Computed values

At the DFT (LDA) level, a (0001) film of Ag (about 7 Å thick) shows a DOS within ~0.2 eV of EF of 0.304 states/eV per atom.
According to DFT (LDA), a (111)-oriented CaF2-type NiSi2 surface (12.6 Å thin film) (remark: doubtful: it includes the strain energy of another functional's geometry) has a surface energy γ of 1.3 J/m².
At the revPBE level, Pt substituting for Ir in C15 CaIr2 (space group Fd-3m) (1 in 16) (remark: doubtful: it includes the strain energy of another functional's geometry) shows a substitution energy of -0.8 eV.
At the DFT-PBEsol level, a (110)-oriented NbMo surface (space group Pm-3m) (6.8 Å thin film) shows a calculated band gap Eg of 0.0 eV.
According to DFT-PBE, the (010) surface of IrPtSi2 (space group P21/m) (7.1 Å film) has a surface energy γ of 2.0 J/m².
At the DFT-r2SCAN level, a neutral Sn vacancy in half-Heusler TiPtSn (space group F-43m) (24 atoms per supercell, pure elements as reference) shows a ΔEf of 4.4 eV.
According to PBE+D3(BJ), a neutral Mn vacancy in MnBi2Te4 (space group R-3m) (28 atoms per supercell, pure elements as reference) has a ΔEf of 0.7 eV.
According to PET-OMat-S (machine-learned potential), a (010)-oriented MgZnO2 surface (space group Cm) (8.2 Å thin film) has a surface energy γ of 1.1 J/m².